Computed values

TaFe2Ni2Zn [Imm2], 1 + 1 superlattice by LDA (remark: doubtful) -> formation energy -0.18 eV/atom
Nb$_{2}$Ir$_{3}$Ru$_{3}$ [P$\bar{6}$m2], periodic 1/1 multilayer by HSE (remark: doubtful: it includes the strain energy of another functional's geometry) -> formation energy -0.52 eV/atom
BaLiAgGa [P2/m], periodic 1/1 multilayer by GGA-PBEsol -> volume 25.4 Å³/atom
FrCsPtH$_{2}$ [I4mm], periodic 1/1 multilayer by r²SCAN (remark: doubtful) -> hole mass (harmonic mean over directions) 2.671 m_e